Computed values

La3Y9Sc7Ga12SbO48 (space group No. 146), element: O / HSE06, with a core hole / HSE06 range of O 1s core-level binding energies over all sites: 0.54 eV
Fe2Sb2O(CO2)2F14 (space group No. 1), element: O / HSE06, with a core hole / HSE06 range of O 1s core-level binding energies over all sites: 2.63 eV
Ba8Al16O31 (space group No. 5), element: O / HSE06, with a core hole / HSE06 range of O 1s core-level binding energies over all sites: 0.56 eV
InWO4 (space group No. 62), element: O / HSE06, with a core hole / HSE06 range of O 1s core-level binding energies over all sites: 0.40 eV
LaAl3Sn2O8 (space group No. 224), element: O / HSE06, with a core hole / HSE06 range of O 1s core-level binding energies over all sites: 0.52 eV
LaNb7O19 (space group No. 150) / HSE06, with a core hole / HSE06 range of O 1s core-level binding energies over all sites: 0.98 eV
Rh2O3(II)-type indium(III) oxide / HSE06, with a core hole / HSE06 range of O 1s core-level binding energies over all sites: 0.14 eV
3R-LaCuO2, element: O / HSE06, with a core hole / HSE06 range of O 1s core-level binding energies over all sites: 0.00 eV
Ba8Be24O31 (space group No. 174), element: O / HSE06, with a core hole / HSE06 range of O 1s core-level binding energies over all sites: 0.98 eV
Ca6La6ScGa6Al6Hf6SbO48 (space group No. 148) / HSE06, with a core hole / HSE06 range of O 1s core-level binding energies over all sites: 0.52 eV